We ran HSE12 on LaNiAs2 (100) (P4/nmm) (4.0 Å film) (remark: doubtful: it includes the strain energy of another functional's geometry) and found that its surface energy is 0.78 J/m².
We ran hybrid DFT (HSE06) on Ba3Pd2Zn4 (001) (C2/m) (8.8 Å film) (remark: doubtful: it includes the strain energy of another functional's geometry) and found that its surface energy is 0.44 J/m².
When KSrSb (10-10) (P63/mmc) (10.0 Å film) is calculated with MACE-MPA-0 (machine-learned potential), the surface energy is 0.74 J/m².
We ran EAM (force field) on Ag2Cu3 (100) (P4/nmm) (11.5 Å film) and found that its surface energy is 1.19 J/m².
We ran r2SCAN+D3(BJ) on Ag4In (10-11) (R-3m) (10.3 Å film) (remark: doubtful: it includes the strain energy of another functional's geometry) and found that its surface energy is 0.96 J/m².
When the (111) surface of La6NiSn2 (Fm-3m) (17.6 Å film) is calculated with SG4 (remark: doubtful: it includes the strain energy of another functional's geometry), the surface energy is 0.73 J/m².
When the (100) surface of Mg2Au2Ag3 (C2/m) (13.2 Å film) is calculated with MS0 (remark: doubtful: it includes the strain energy of another functional's geometry), the surface energy is 1.19 J/m².
We ran PET-OMAD-S (machine-learned potential) on TiWSi (100) (Pnma) (10.0 Å film) and found that its surface energy is 3.19 J/m².
We ran DFT (r2SCAN) on RhPt5 (100) (Cmmm) (3.9 Å film) and found that its surface energy is 2.15 J/m².
We ran HISS on the (101) surface of Y5PdCu4 (P4/mmm) (10.1 Å film) (remark: doubtful: it includes the strain energy of another functional's geometry) and found that its surface energy is 1.37 J/m².
When the (100) surface of Ni8Cu3 (C2/m) (11.3 Å film) is calculated with DFT (r2SCAN) (remark: doubtful), the surface energy is 2.54 J/m².
When CoTi2S4 (001) (C2/m) (10.2 Å film) is calculated with DFT (PBEsol), the surface energy is 1.73 J/m².